{"compound": "Ti4CN", "space_group": "F222", "method": "AM05", "remark": "doubtful: it includes the strain energy of another functional's geometry", "alloy formation enthalpy from the I41/amd parent compounds Ti₂N and Ti₂C [meV atom⁻¹]": -8.178}